DFT results

1. 6-layer stack of MoS<sub>2</sub> in AbA BcB CaC AbA CaC BcB stacking, stacking order: bottom → top, anions: uppercase: rev-vdW-DF2 (remark: not checked against measurements) theoretical energy band gap 0.89 eV
2. antipolar orthorhombic Pbca ZrO<sub>2</sub> with an erbium cation fraction of 6.25% and a compensating oxygen-vacancy concentration of 1.56% of O sites, lattice-matched to the polar phase's (001) plane under 0% biaxial strain, own minimum-energy orientation, cation disorder from a single Zr<sub>30</sub>Er<sub>2</sub>O<sub>63</sub> SQS: HSE06 on r2SCAN+rVV10 geometries (remark: not checked against measurements; 4f levels left out) theoretical energy band gap (counting any defect levels) 4.92 eV
3. Al/P co-doped tetragonal HfO<sub>2</sub> (P42/nmc) with 9.38% Al and 9.38% P on the cation sites, stress-free, Hf<sub>26</sub>Al<sub>3</sub>P<sub>3</sub>O<sub>64</sub> SQS supercell, one configuration: HSE06 on r2SCAN+rVV10 geometries (remark: not checked against measurements; the tetragonal cell is distorted, and is tetragonal only on average) theoretical energy band gap (counting any defect levels) 5.88 eV
4. perovskite-phase BaTiO<sub>3</sub> with Na occupying 1 of the Ba sites and F occupying 1 of the O sites in 8 formula units, most favorable arrangement found, P1 symmetry, no external stress: HSE06 on r2SCAN+rVV10 geometries (remark: not checked against measurements; functionals give different space groups) theoretical energy band gap 3.58 eV
5. (111)-oriented BaTiO<sub>3</sub>/CaTiO<sub>3</sub> perovskite superlattice, alternating 3 and 1 cation planes, zero stress, space group P1: HSE06 on r2SCAN+rVV10 geometries (remark: not checked against measurements) theoretical energy band gap 3.50 eV
6. Sr-doped, O-deficient Pca2_1 Hf<sub>0.5</sub>Zr<sub>0.5</sub>O<sub>2</sub> with Sr on 3.12% of cation sites and O vacancies on 1.56% (charge-compensating) plus 1.56% (uncompensated) of the O sites, fully relaxed, one Zr<sub>16</sub>Hf<sub>15</sub>SrO<sub>62</sub> SQS, uniform switching through the tetragonal P4_2/nmc structure: HSE06 on r2SCAN+rVV10 geometries theoretical energy band gap (at the transition state) 2.25 eV
7. polar orthorhombic (Pca21) HfO2 with Sr on 6.25% of the cation sites and compensating vacancies on 3.12% of the O sites, clamped to the polar phase's (001) plane at -2% biaxial strain, in its own lowest orientation, one quasi-random Hf30Sr2O62 cell: HSE06 on r2SCAN+rVV10 geometries (remark: not checked against measurements) theoretical energy band gap (counting any defect levels) 5.24 eV
8. monoclinic (P21/c) ZrO2 with La on 6.25% of the cation sites and Cl on 3.12% of the anion sites, stress-free, one quasi-random Zr30La2O62Cl2 cell: HSE06 on r2SCAN+rVV10 geometries (remark: not checked against measurements) theoretical energy band gap (counting any defect levels) 5.17 eV
9. layered hexagonal AlN co-doped with 16.7 cat% Zn and 16.7 cat% Zr, held flat, in-plane lattice fixed to that of wurtzite (0001) at -2% biaxial strain, one Al<sub>32</sub>Zn<sub>8</sub>Zr<sub>8</sub>N<sub>48</sub> special quasirandom structure: HSE06 on r2SCAN+rVV10 geometries (remark: this method missed its lab check) theoretical energy band gap (counting any defect levels) 2.20 eV
10. perovskite BaTiO3 with 3 Y for Ba and 3 Al for Ti in 8 formula units, one quasi-random cell, stress-free, space group P1: HSE06 on r2SCAN+rVV10 geometries (remark: not checked against measurements) theoretical energy band gap 3.68 eV
11. rock salt Al0.75Sc0.25N with C on 2.08% of the anion sites and O on 2.08% of the anion sites, stress-free, Al<sub>36</sub>Sc<sub>12</sub>CN<sub>46</sub>O SQS supercell, one configuration: HSE06 on r2SCAN+rVV10 geometries (remark: this method missed its lab check) theoretical energy band gap (counting any defect levels) 2.86 eV
12. anion-substituted t-phase Hf<sub>0.5</sub>Zr<sub>0.5</sub>O<sub>2</sub> (P42/nmc) with 3.12% N and 3.12% F on anion sites, stress-free, Hf<sub>16</sub>Zr<sub>16</sub>O<sub>60</sub>N<sub>2</sub>F<sub>2</sub> SQS supercell, one configuration: HSE06 on r2SCAN+rVV10 geometries (remark: not checked against measurements; the tetragonal cell is distorted, and is tetragonal only on average) theoretical energy band gap (counting any defect levels) 5.36 eV
13. TiO<sub>2</sub>:C (rutile, 1 C_Ti in 16 f.u.), symmetry Cm, all stress components zero: HSE06 on r2SCAN+rVV10 geometries (remark: not checked against measurements) theoretical energy band gap 3.54 eV
14. P21/c ZrO<sub>2</sub> with 3.12% of the cations replaced by Zn and 3.12% by W, stress-free, Zr<sub>30</sub>ZnWO<sub>64</sub> SQS supercell, one configuration: HSE06 on r2SCAN+rVV10 geometries (remark: not checked against measurements) theoretical energy band gap (counting any defect levels) 3.82 eV
15. layered hexagonal (held flat) AlN with Zn on 8.33% of the cation sites and Zr on 8.33% of the cation sites, clamped to the wurtzite phase's (0001) plane at +3% biaxial strain, one quasi-random Al40Zn4Zr4N48 cell: HSE06 on r2SCAN+rVV10 geometries (remark: this method missed its lab check) theoretical energy band gap (counting any defect levels) 3.00 eV
16. polar Pca2₁ HfO<sub>2</sub> with cation-site fractions of 6.25% La and 6.25% P, stress-free, Hf<sub>28</sub>La<sub>2</sub>P<sub>2</sub>O<sub>64</sub> SQS supercell, one configuration: r²SCAN (remark: not checked against measurements; the polar phase is strongly distorted) theoretical energy band gap (counting any defect levels) 4.76 eV